We ran PBE+D3 on the (110) surface plane of rock salt NaCl (5.9 Å film) and found that its specific surface energy is 0.50 J/m^2. In experiments on NaCl (Fm-3m), the surface energy is 0.3 J/m² (in air, splitting).

When the (001) surface plane of Ag (Fm-3m, no. 225) (8.1 Å film) is calculated with SCC-DFTB (tight binding), the specific surface energy is 1.19 J/m^2. When Ag (Fm-3m) is measured, the mean surface energy is 1.14 J/m² (crystal-vapor).

When the (110) surface plane of LiPd2Sn (Fm-3m, no. 225) (8.9 Å film) is calculated with PBEsol, the specific surface energy is 1.05 J/m^2.

When the (001) surface plane of face-centered cubic Ni (3.5 Å film) is calculated with LDA, the specific surface energy is 2.90 J/m^2. Experiment gives Ni (Fm-3m) a mean surface energy of 1.86 J/m².

When the (11-20) surface of TaPbSe2 (P-6m2) (3.4 Å film) is calculated with PW91 (remark: doubtful: it includes the strain energy of another functional's geometry), the specific surface energy is 0.71 J/m^2.

When the (11-20) surface plane of Nb3CN2 (P-6m2, no. 187) (9.0 Å film) is calculated with PBE, the specific surface energy is 2.71 J/m^2.

When the (100) surface plane of ordered TiSi0.5Sn0.5 (Pmn2_1, no. 31) (7.6 Å film) is calculated with PET-MAD-S 1.6 (machine-learned potential), the specific surface energy is 1.54 J/m^2.

We ran r2SCAN on the (010) surface plane of TiHf2NbC4 (C2/m, no. 12) (6.4 Å film) (remark: doubtful: it includes the strain energy of another functional's geometry) and found that its specific surface energy is 3.60 J/m^2.

When the (110) surface plane of bcc In (7.9 Å film) is calculated with PET-OMat-S (machine-learned potential), the specific surface energy is 0.25 J/m^2. Measurements on In (I4/mmm) find a mean surface energy of 0.63 J/m² (generally measured just below melting point).

We ran PBEsol on the (110) surface plane of Cs2SiF6 (Fm-3m, no. 225) (12.5 Å film) and found that its specific surface energy is 0.15 J/m^2.

We ran PBE on the (10-10) surface plane of LiCu2Sn (P6_3/mmc, no. 194) (10.9 Å film) and found that its specific surface energy is 1.50 J/m^2.

When the (11-20) surface plane of trigonal Ti2C (R-3m, no. 166) (6.2 Å film) is calculated with MACE-MPA-0 (machine-learned potential), the specific surface energy is 2.80 J/m^2.

We ran PET-OMat-S (machine-learned potential) on the (010) surface of HfWO4 (Cmmm) (6.9 Å film) and found that its specific surface energy is 0.99 J/m^2.

We ran r2SCAN on the (11-20) surface plane of ordered In0.5Ga0.5As0.75Sb0.25 (R3m, no. 160) (10.6 Å film) (remark: doubtful: it includes the strain energy of another functional's geometry) and found that its specific surface energy is 0.55 J/m^2.

We ran PET-OMat-S (machine-learned potential) on the (100) surface plane of FeCoB2 (Pmn2_1, no. 31) (7.5 Å film) and found that its specific surface energy is 2.97 J/m^2.

When the (0001) surface of Fe3Sn (P63/mmc) (4.3 Å film) is calculated with MACE-MPA-0 (machine-learned potential), the specific surface energy is 1.29 J/m^2.

We ran PBE on the (101) surface plane of phi-AgIn2 (I4/mcm, no. 140) (8.9 Å film) and found that its specific surface energy is 0.42 J/m^2.

When the (110) surface plane of tetrataenite (NiFe) (10.5 Å film) is calculated with PBEsol, the specific surface energy is 2.76 J/m^2.

When the (110) surface plane of ordered Sn0.5Si0.5O2 (I4_1/amd, no. 141) (7.0 Å film) is calculated with revPBE+D3(BJ) (remark: doubtful: it includes the strain energy of another functional's geometry), the specific surface energy is 1.41 J/m^2.

When the (11-20) surface plane of ordered Cd0.5Hg0.5S0.5Te0.5 (R3m, no. 160) (6.5 Å film) is calculated with PET-OMat-S+D3(BJ) (machine-learned potential), the specific surface energy is 0.33 J/m^2.

We ran PBEsol on the (100) surface plane of ordered Hf0.5Ti0.5O2 (I-4m2, no. 119) (9.7 Å film) and found that its specific surface energy is 0.87 J/m^2.

We ran LDA on the (11-20) surface plane of LiGaAsI (R3m, no. 160) (12.4 Å film) (remark: doubtful: it includes the strain energy of another functional's geometry) and found that its specific surface energy is 0.48 J/m^2.

We ran LAK on the (100) surface plane of In3PAsSb (Imm2, no. 44) (4.4 Å film) (remark: doubtful: it includes the strain energy of another functional's geometry) and found that its specific surface energy is 0.43 J/m^2.

We ran LDA on the (0001) surface plane of Li3Al2 (R-3m, no. 166) (14.1 Å film) (remark: doubtful: it includes the strain energy of another functional's geometry) and found that its specific surface energy is 2.09 J/m^2.